{"formula": "LaWO4F", "sg": "C2/m", "xc": "r2SCAN", "formation energy [eV/atom]": -3.1}
{"formula": "ZnAuCu2Mg2Sc2", "sg": "P-4m2", "xc": "r2SCAN", "formation energy [eV/atom]": -0.4}
{"formula": "Ru2CaKO8", "sg": "P-3m1", "xc": "r2SCAN", "formation energy [eV/atom]": -1.5}
{"formula": "Tl3TeBr7", "sg": "Cm", "xc": "r2SCAN+rVV10", "formation energy [eV/atom]": -0.7}
{"formula": "CeNa2K2O4", "sg": "C2/m", "xc": "r2SCAN", "formation energy [eV/atom]": -2.2}
{"formula": "AlRhFeZr", "sg": "F-43m", "xc": "r2SCAN", "formation energy [eV/atom]": -0.6}
{"formula": "AgLa2", "sg": "I4/mcm", "xc": "r2SCAN", "formation energy [eV/atom]": -0.1}
{"formula": "Sc6Fe2Ge", "sg": "Immm", "xc": "r2SCAN", "formation energy [eV/atom]": -0.2}